Calculations on the Fe(Ti) defect in Ti5Si3 (P6_3/mcm) (lowest-energy inequivalent site) with r²SCAN yield an atomic magnetic moment of iron of 2.20 μ_B, an Ω_rel of -6.7 Å^3, a minimum Fe-Ti distance of 2.52 Å and a minimum Fe-Si distance of 2.56 Å.